| crystal | system | functional | remark | result |
|---|---|---|---|---|
| In2O3 (Ia-3) with I on 2.08% of the O sites (9.5×10²⁰ cm⁻³) | periodic array of neutral dopants, at the undoped r2SCAN lattice, no spin-orbit coupling | r2SCAN | not checked against measurements | theoretical lowest in-gap impurity band centre, E − E_VBM 0.14 eV; theoretical low-energy edge of the first impurity band in the forbidden gap, referenced to the valence band edge 0.10 eV; theoretical lowest gap impurity band, upper edge above the VBM 0.18 eV; occupation of the lowest impurity band in the band gap 100 %; I character of the lowest in-gap impurity band 20 %; percentage of the lowest in-gap impurity band on the neighbors of I 4 % |
| MgZnO2 (Pmc21) with Si on 12.5% of the Zn sites (2.6×10²¹ cm⁻³) | ordered alloy, periodic array of neutral dopants, at the undoped r2SCAN lattice, site symmetry m, no spin-orbit coupling | r2SCAN | not checked against measurements; the host is distorted throughout the cell | theoretical lowest in-gap impurity band centre, E − E_VBM 0.11 eV; theoretical low-energy edge of the first impurity band in the forbidden gap, referenced to the valence band edge 0.01 eV; theoretical lowest gap impurity band, upper edge above the VBM 0.16 eV; occupation of the lowest impurity band in the band gap 100 %; Si character of the lowest in-gap impurity band 0.0 %; percentage of the lowest in-gap impurity band on the neighbors of Si 22 % |